Relaxed structures from a DFT study of B on In's site next to interstitial H in InP (F-43m)

They can include metastable forms, forms that only their symmetry keeps from distorting, and reference structures, such as a clean host or a free molecule. Many lattices were held, and may come from another functional. Learned potentials proposed many of the starting structures, and made any amorphous part.

A supercell with the defect (1 B, 1 H, 107 In and 108 P atoms, charge -1), relaxed in r2SCAN:
217
Lattice="0 0 17.7201 0 17.7203 0 -17.7203 0 0" pbc="T T T"
In -11.839 0 0
In -2.823 2.819 0.023
In -8.866 2.948 0.003
In -11.82 5.901 0.005
In 0 5.881 0
In -14.772 8.855 0.003
In -2.935 14.785 0.028
In -14.899 14.896 0.02
In -14.83 2.891 0.137
P -1.311 16.411 1.177
P -16.408 1.315 1.312
P -10.347 1.477 1.476
P -4.435 1.463 1.463
P -13.284 4.437 1.492
P -7.376 4.424 1.472
P -1.438 4.391 1.495
P -16.244 7.374 1.476
P -10.334 7.386 1.477
P -4.42 7.367 1.476
P -13.297 10.345 1.473
P -7.381 10.34 1.477
P -1.477 10.332 1.474
P -16.257 13.286 1.463
P -10.354 13.301 1.476
P -4.431 13.29 1.474
P -7.389 16.244 1.474
P -13.33 16.283 1.494
In -2.824 0.023 2.822
In -17.7 14.896 2.822
In -8.867 0.004 2.948
In -14.831 0.138 2.889
In -17.583 2.891 2.891
In -5.893 2.948 2.947
In -8.848 5.91 2.95
In -2.931 5.877 2.936
In -17.717 8.854 2.948
In -5.893 8.858 2.946
In -14.773 11.828 2.947
In -8.863 11.829 2.946
In -2.938 11.829 2.948
In -11.845 14.792 2.935
In -5.892 14.783 2.948
In -11.806 2.966 2.965
In -14.755 5.915 2.965
In -11.81 8.873 2.95
P -1.444 13.374 4.344
P -4.346 16.278 4.343
P -13.284 1.493 4.436
P -7.376 1.473 4.424
P -1.438 1.495 4.392
P -16.228 4.437 4.436
P -10.32 4.439 4.439
P -4.424 4.428 4.427
P -13.281 7.401 4.439
P -7.372 7.389 4.431
P -1.476 7.374 4.422
P -16.248 10.345 4.424
P -10.332 10.349 4.431
P -4.418 10.344 4.423
P -13.294 13.298 4.427
P -7.376 13.303 4.423
P -10.347 16.246 4.422
P -16.227 16.283 4.39
In -11.82 0.006 5.9
In 0 0 5.881
In -2.931 2.937 5.877
In -14.756 2.966 5.914
In -8.848 2.951 5.91
In -17.716 5.901 5.901
In -11.808 5.913 5.912
In -5.896 5.907 5.906
In -14.77 8.873 5.91
In -8.855 8.866 5.902
In -2.946 8.858 5.897
In -11.815 11.826 5.905
In -5.906 11.815 5.898
In -0.009 11.86 5.86
In -14.785 14.791 5.876
In -8.863 14.776 5.897
In -2.941 14.781 5.871
In -5.861 17.712 5.859
P -16.244 1.477 7.373
P -10.334 1.477 7.386
P -4.42 1.476 7.367
P -13.282 4.439 7.4
P -7.372 4.431 7.388
P -1.475 4.423 7.374
P -16.244 7.386 7.386
P -10.33 7.391 7.391
P -4.419 7.384 7.384
P -13.29 10.349 7.388
P -7.38 10.341 7.384
P -1.466 10.353 7.36
P -16.244 13.301 7.366
P -10.336 13.302 7.384
P -4.42 13.3 7.359
P -13.298 16.246 7.374
P -1.474 16.247 7.373
P -7.367 16.255 7.359
In -2.954 11.815 8.845
In -5.906 14.768 8.845
In -14.772 0.005 8.854
In -2.952 -0.001 8.851
In -17.717 2.949 8.853
In -5.893 2.946 8.858
In -11.81 2.951 8.872
In -14.77 5.91 8.872
In -8.855 5.903 8.865
In -2.946 5.898 8.858
In -11.818 8.866 8.865
In -5.901 8.859 8.859
In -0.004 8.863 8.863
In -14.774 11.829 8.857
In -8.861 11.821 8.859
In -11.823 14.776 8.858
In -0.002 14.768 8.851
In -8.857 17.717 8.863
P -13.296 1.474 10.344
P -7.379 1.475 10.341
P -1.477 1.475 10.332
P -16.248 4.424 10.344
P -10.332 4.431 10.348
P -4.418 4.423 10.344
P -13.289 7.389 10.348
P -7.38 7.385 10.341
P -16.244 10.34 10.34
P -10.336 10.341 10.34
P -4.424 10.334 10.334
P -13.297 13.303 10.344
P -7.386 13.297 10.334
P -1.48 13.287 10.326
P -16.246 16.243 10.331
P -4.433 16.241 10.326
P -1.465 7.359 10.353
P -10.361 16.255 10.353
In -14.773 2.949 11.826
In -8.863 2.946 11.827
In -2.938 2.948 11.829
In -11.814 5.907 11.825
In -5.906 5.899 11.814
In -2.954 8.845 11.814
In -14.775 8.858 11.827
In -8.862 8.859 11.82
In -11.822 11.815 11.814
In -5.909 11.811 11.811
In -0.009 11.817 11.817
In -14.773 14.783 11.828
In -8.875 14.768 11.814
In -2.957 14.764 11.807
In -5.902 17.711 11.818
In -0.019 17.701 11.816
In -0.009 5.859 11.86
In -11.861 17.712 11.859
P -16.256 1.463 13.284
P -10.353 1.477 13.3
P -4.428 1.473 13.292
P -13.293 4.428 13.296
P -7.376 4.423 13.302
P -16.244 7.367 13.3
P -10.336 7.384 13.301
P -4.419 7.357 13.301
P -13.297 10.344 13.302
P -7.386 10.334 13.296
P -1.48 10.326 13.287
P -16.246 13.29 13.289
P -10.362 13.3 13.3
P -4.436 13.284 13.284
P -7.394 16.241 13.287
P -1.491 16.229 13.289
P -1.442 4.342 13.375
P -13.377 16.278 13.374
In -8.869 -0.001 14.768
In -2.93 0.029 14.79
In -11.843 2.937 14.789
In -5.89 2.948 14.782
In -14.784 5.877 14.789
In -8.862 5.898 14.775
In -2.939 5.87 14.781
In -5.905 8.845 14.766
In -11.823 8.858 14.774
In -0.002 8.851 14.768
In -14.773 11.829 14.782
In -8.875 11.815 14.766
In -2.957 11.807 14.763
In -17.693 14.785 14.785
In -11.849 14.781 14.779
In -5.913 14.764 14.764
In -14.898 0.023 14.896
In -17.697 2.819 14.896
P -7.388 1.475 16.243
P -10.346 4.423 16.245
P -13.298 7.375 16.245
P -1.473 7.373 16.247
P -16.246 10.332 16.243
P -4.433 10.326 16.24
P -7.394 13.287 16.24
P -1.491 13.289 16.229
P -10.347 16.247 16.246
P -4.431 16.23 16.229
P -13.329 1.496 16.282
P -4.345 4.342 16.278
P -16.225 4.391 16.282
P -7.367 7.359 16.255
P -10.36 10.353 16.254
P -13.376 13.374 16.276
P -1.302 1.176 16.418
P -16.543 16.411 16.409
H -1.345 16.37 16.375
B -0.645 17.069 17.074
In -5.86 5.859 17.711
In -8.858 8.863 17.716
In -2.952 8.851 17.718
In -5.903 11.817 17.712
In -0.019 11.817 17.701
In -11.86 11.86 17.711
In -8.87 14.768 17.718
In -5.904 17.701 17.701
